macedonite (PbTiO3), chromium atom occupying a lead lattice site (Cr_Pb)
functional: hybrid DFT (HSE06)
shortest Cr–O separation, defect charge +3: 1.52 Å
chromium displacement from the lattice site in the +3 charge state: 0.92 Å
shortest Cr–O separation, defect charge +1: 1.85 Å
chromium displacement from the lattice site in the +1 charge state: 0.73 Å
shortest Cr–O separation, defect charge 0: 1.98 Å
chromium displacement from the lattice site in the 0 charge state: 1.11 Å

gaseous SiBr2I, name: dibromoiodosilyl radical
functional: ωB97M-V//ωB97X-D3(BJ)
Si 3p character of the vertically ionized orbital: 30 %
Br 4p character of the vertically ionized orbital: 27 %
Si 3s character of the vertically ionized orbital: 21 %
I 5p character of the vertically ionized orbital: 19 %
r_rms of the orbital vacated on vertical ionisation: 2.2 Å

HCl* + O* → OH* + Cl* on an Si-terminated NbSi2(10-12) slab
functional: rev-vdW-DF2
remark: this method missed its lab check; the surface itself rearranges
energy barrier measured from the isolated adsorbed reactants: 0.09 eV

isolated neutral N–Ru atom pair, lowest electronic state found, classical scattering by the repulsive part of the potential, by centre-of-mass energy
functional: scalar-relativistic PBE0
remark: not checked against measurements
transport cross section at 100 eV: 2.34 Å²
transport cross section at 300 eV: 1.49 Å²
transport cross section at 1000 eV: 0.752 Å²
transport cross section at 3000 eV: 0.336 Å²

clean W(110) surface, reaction Hf(NMe2)4 → C8H23HfN4* + H* (by C-H scission; Hf(NMe2)4 = tetrakis(dimethylamido)hafnium) at a full inhibitor layer of isopropanol (bound by iPrOH → C3H7O* + ½ H2; 4.0 per nm²), less one molecule per cell,, 1.48 nm² cell
functional: r²SCAN+rVV10
remark: not checked against measurements; from a constrained structure, not a true saddle
E_TS − E(separated reactants): 0.21 eV
E_a from the adsorbed state: 0.93 eV
increase in TS energy caused by the inhibitor, relative to the uninhibited surface, each at its best site: 3.82 eV

ZrN in the amorphous state, melt-quenched
functional: DFT (PBEsol)
remark: a learned potential made the glass
shortest N–N distance: 2.52 Å
minimum N–Zr interatomic distance: 1.99 Å
shortest Zr–Zr distance: 2.75 Å

Pt2Si (I4/mmm, no. 139), Si_Pt-V_Pt pair
functional: RPBE + transition-state theory with r²SCAN vibrations
remark: the same calculation in r2SCAN missed its lab check on diffusion in compounds; a lower path may exist
lg D of the defect itself, ⊥ c, 300 °C, D in cm² s⁻¹: -9.4

single oxygen vacancy with 2 extra H near the amorphous SiO2/amorphous InGaZnO4 heterointerface (model 2), 0.4 Å into the amorphous SiO2 from interface 1
functional: DFT (r2SCAN)
remark: one site in one model; shallow levels aren't counted; the passivant doesn't stay bonded at the defect; includes a wider rearrangement of the stack; its depth differs with its charge
equilibrium charge state for E_F = E_VBM of a-InGaZnO4: 4 e
charge state of lowest formation energy at the conduction band minimum of amorphous InGaZnO4: 2 e

HfSiO4/Si(001) stack, Si atom (bonded to 4 Si at 2.32 to 2.40 Å; 1.8 Å into the Si from the interface) in a stack
functional: HSE06 ΔSCF
remark: atoms' shifts narrowly missed their lab check; one small model of the interface; the frozen core made Si's shifts 12% too large in test molecules
Si 2p binding energy shift relative to the average inside the Si layer: -0.21 eV

alpha-quartz SiO2, vacancy–germanium defect pair (V_O–Ge_Si), charge -1, spin 1/2, about C1 symmetry
functional: PBEsol on HSE06 geometries
remark: a lower, rearranged state exists
total net spin on germanium atoms: 0.32 electrons
total net spin on oxygen atoms: 0.32 electrons
total net spin on silicon atoms: 0.35 electrons

amorphous Si3N4 surface with 4.3 NH2 nm⁻² and 4.3 NH nm⁻², Mo(CO)6 adsorbed on a full inhibitor layer of benzenethiol (bound by PhSH + NH2* → C6H5S* + NH3; 3.4 per nm²), less one molecule per cell,, 1.16 nm² cell
functional: transition-state theory on optB88-vdW//r²SCAN+rVV10
remark: not checked against measurements; one patch of a glass that a learned potential made; the slab has a lower form; with estimated vibrations
Arrhenius activation energy of molecular desorption at 250 °C: 0.56 eV
log10 of the rate coefficient for molecular desorption in s⁻¹ at 150 °C: 9.7
log10 of the rate coefficient for molecular desorption in s⁻¹ at 250 °C: 11.0
log10 of the rate coefficient for molecular desorption in s⁻¹ at 350 °C: 11.9

the reactant complex of the gas-phase protolysis TiBr4 + HCOOH → Ti(HCOO)Br3 + HBr, singlet
functional: ωB97X-D3(BJ)
entropy relative to the separated reactants at 298 K and 1 bar: -146.3 J/(mol K)
Hirshfeld group charge Q of the atoms originating from the first reactant: -0.17 e

single Ir self-adatom on Ir(111) under 1.5% biaxial tension
functional: transition-state theory on PBEsol with r²SCAN+rVV10's prefactor
remark: not checked against measurements
jump rate per path along the easiest diffusion direction at 25 °C: 1200 s⁻¹
jump rate per path along the easiest diffusion direction at 100 °C: 94000 s⁻¹
jump rate per path along the easiest diffusion direction at 250 °C: 1.3e+07 s⁻¹
jump rate per path along the easiest diffusion direction at 400 °C: 2.1e+08 s⁻¹

the gas-phase dissociative ionization e⁻ + CH2Cl2 → CHCl2 + H⁺ + 2 e⁻
functional: B2GP-PLYP-D3(BJ)//ωB97X-D3(BJ)
remark: this method's mean absolute error is over its lab check's limit
E_th (thermochemical, 0 K): 17.55 eV

BPSG dielectric containing three boron and two phosphorus atoms per 14 silicon atoms (represented by Si28B6P4O75), one CO2 molecule
functional: transition-state theory on rev-vdW-DF2 on r²SCAN+rVV10 geometries
remark: not checked against measurements; the glass is a bond-switching model; uncertain by an order of magnitude or more; a real film may be far more permeable
log10 of the permeability coefficient in mol/(m·s·Pa) at infinite dilution and 200 °C, median over 5 simulation cells: -27.3
log10 of the permeability coefficient in mol/(m·s·Pa) at infinite dilution and 400 °C, median over 5 simulation cells: -23.8
log10 of the permeability coefficient in mol/(m·s·Pa) at infinite dilution and 900 °C, median over 5 simulation cells: -20.2

aqueous conversion of [Ca(HPO4)(H2O)7] (dodecahedral, singlet, ligand bound by 1 phosphoryl O, protonated at phosphoryl O) to [Ca(HPO4)(H2O)5] (octahedral, singlet, ligand bound by 1 phosphoryl O, protonated at phosphoryl O), balanced by liquid water; ligand, in any protonation state: phosphate
functional: r²SCAN-D4/SMD//B3LYP-D4 with no outer waters
remark: not checked against measurements
ΔG°(25 °C): 1.4 kJ mol⁻¹

the gas-phase dissociative ionization e⁻ + Nb(NtBu)H → Nb(NtBu)⁺ + H + 2 e⁻
functional: PBE0-D3(BJ)//ωB97X-D3(BJ)
remark: not checked against measurements
E_th (thermochemical, 0 K): 9.16 eV

NiSi (Pnma), P migration by the interstitial mechanism, at rest P takes a site of Ni and pushes that atom out, at the highest saddle for diffusion along [010], P next to 4 Si and 6 Ni
functional: DFT (r2SCAN)
q_Bader(P): -1.36 e
volume of the P atom's Bader basin: 13.9 Å³

amorphous Al2O3 with a surface OH density of 7.2 nm⁻², surface O atom (bonded to 3 Al; 3.0 Å below the adsorbate-free surface's top heavy atom) beside reacted HI (split into I (with no bond to the surface) and H (on O)), coverage 0.90 per nm²
functional: r²SCAN ΔSCF on r²SCAN+rVV10 geometries
remark: its lab check passed, but had no case like this; one small patch, and a learned potential made the glass; the surface is metastable, as it has a lower form; other products may be lower
E_B(O 1s) (adsorbate-free surface E_vac = 0, calibrated to one experimental line): 535.68 eV
O 1s CLS relative to the substrate component: -0.35 eV
O 1s core-level shift excluding final-state screening, relative to the same line of the substrate: -0.55 eV
final-state component of the O 1s CLS (referenced to the substrate line): 0.20 eV

wurtzite AlN with 2.08% of the anions replaced by P, stress-free, Al48PN47 cell, single domain
functional: r²SCAN+rVV10
remark: not checked against measurements
second-order elastic constant C11: 397 GPa
second-order elastic constant C12: 138 GPa
second-order elastic constant C13: 105 GPa
second-order elastic constant C33: 375 GPa
second-order elastic constant C44: 119 GPa

O-deficient orthorhombic Pca2_1 HfO2 with uncompensated vacancies on 1.56% of the O sites, (111) film at +2% biaxial strain, Hf32O63 cell, uniform polarization reversal with the polar and spacer layers swapping roles
functional: DFT (PBEsol)
remark: the same calculation in r2SCAN+rVV10 missed its lab check; another path to the same state is lower; real films switch at far lower fields
intrinsic E_c from the steepest slope of the path (forward): 15.4 MV/cm
intrinsic coercive field from max. dE/dP along the path, backward switching: 13.8 MV/cm

conversion of surface-bound cyclo[CCHCHCHCHCH] to cyclo[CCCHCHCHCH] by O adatoms, with OH* as co-product, on Rh(211)
functional: optB88-vdW//rev-vdW-DF2
remark: the same calculation in rev-vdW-DF2 missed its lab check
energy barrier measured from the isolated adsorbed reactants: 1.23 eV

gas-phase ion-pair formation e⁻ + Zn(SiMe3) → Zn⁺ + SiMe3⁻ + e⁻
functional: ωB97M-V//ωB97X-D3(BJ)
remark: not checked against measurements
E_th (thermochemical, 0 K): 9.11 eV

the gas-phase reaction Bi(NMe2)3 + NH3 → Bi(NH2)(NMe2)2 + HNMe2
functional: transition-state theory on PBE0-D3(BJ)
remark: not checked against measurements; the barrier from the reactants' complex may be much higher
lg(k′/s⁻¹) at 200 °C and 100 Pa coreactant partial pressure, pseudo-first-order: -2.8
lg(k′/s⁻¹) at 300 °C and 100 Pa coreactant partial pressure, pseudo-first-order: -1.8
lg(k′/s⁻¹) at 400 °C and 100 Pa coreactant partial pressure, pseudo-first-order: -1.1

bare TiN(100) slab, MoOCl4 adsorbed on a full inhibitor layer of butanethiol (bound by BuSH → C4H9S* + ½ H2; 5.6 per nm²), 1.78 nm² cell, gas at 10 Pa
functional: transition-state theory on rev-vdW-DF2//r²SCAN+rVV10
remark: not checked against measurements; its electronic state is in doubt; the adsorbed precursor is ionized, so this holds only at about one per cell; the reference layer relaxed to a lower form; with estimated vibrations
log₁₀ of the equilibrium fractional surface coverage of the undissociated molecule at 400 °C, reactions excluded: -6.3

amorphous ternary oxide containing gallium and zinc in a mole ratio of 1 to 1, O atom (bonded to 2 Ga and 1 Zn; 3.29 Å from the defect) at an O vacancy (charge +2; the missing O was bonded to 2 Ga and 1 Zn; nearest metals Zn at 2.7 Å, Ga at 2.7 Å, Ga at 3.1 Å, Zn at 3.7 Å and Ga at 3.8 Å)
functional: DFT (r2SCAN)
remark: not checked against measurements; a learned potential made the glass; without the cell's charged background, about 0.2 eV higher per unit of positive charge; with the core hole its sign may differ
initial-state ΔBE(O 1s) vs. the O mean in the defect-free film: 0.30 eV
O 1s binding energy shift in the initial-state approximation, relative to the same atom without the defect: 0.08 eV

clean monoclinic ZrO2(-111) surface, Zr atom (in C6H18N3Zr; bonded to 3 N, and to 3 O of the surface) of reacted Zr(NMe2)4 (split into C6H18N3Zr (on O and Zr) and C2H6N (on Zr)), coverage 0.75 per nm²
functional: PBEsol ΔSCF on r²SCAN+rVV10 geometries
remark: not checked against measurements; other products may be lower; less sure for a transition metal in a compound
core-level Zr 3d5/2 binding-energy shift (relative to Zr bonded to 4 N in gaseous Zr(NMe2)4): 0.93 eV

reactant complex (RC) for the ligand-exchange reaction YCl3 + Al(CH3)3 → Y(CH3)Cl2 + Al(CH3)2Cl in the gas phase, singlet
functional: PW6B95-D3(BJ)//ωB97X-D3(BJ)
remark: not checked against measurements
ΔH(298 K) relative to separated reactants: -76.1 kJ mol⁻¹

amorphous ternary oxide containing indium and gallium in a mole ratio of 1 to 2, O atom (bonded to 3 Ga; 2.51 Å from the defect) at interstitial H (charge +1; as a hydroxyl; nearest metals Ga at 2.4 Å, In at 2.5 Å, Ga at 2.6 Å, In at 2.7 Å and Ga at 2.8 Å)
functional: LAK on r²SCAN geometries
remark: such values missed their lab check; a learned potential made the glass
C_Q (e²qQ/h) of ¹⁷O: 6.15 MHz

low-density amorphous structure of InGaZnO4 at 5.53 grams per cubic centimetre, Zn atom (bonded to 4 O; to 5 O without the defect; 3.58 Å from the defect) at interstitial H (charge +1; as a hydroxyl; nearest metals Ga at 2.5 Å, In at 2.7 Å, In at 2.7 Å, In at 2.8 Å and Zn at 3.1 Å)
functional: DFT (r2SCAN)
remark: such values missed their lab check; a learned potential made the glass
⁶⁷Zn quadrupolar coupling constant C_Q: -18.5 MHz
EFG tensor asymmetry: 0.55

polar Pca2₁ Hf0.5Zr0.5O2 containing Sc on 6.25% of cation sites together with compensating O-site vacancies on 1.56% of O sites, clamped to the polar phase's (111) plane at +3% biaxial strain, in its own lowest orientation, one quasi-random Hf15Zr15Sc2O63 cell
functional: DFT (PBEsol)
remark: not checked against measurements
shortest lattice parameter of the pseudocubic cell: 5.094 Å
intermediate axis length of the pseudocubic unit cell: 5.115 Å
long-axis lattice parameter of the pseudocubic cell: 5.296 Å

the gas-phase dissociation SiCl3(StBu)⁺ → SiCl3 + StBu⁺ (rearranged)
functional: ωB97M-V//ωB97X-D3(BJ)
remark: not checked against measurements
dissociation energy at 0 K: 1.09 eV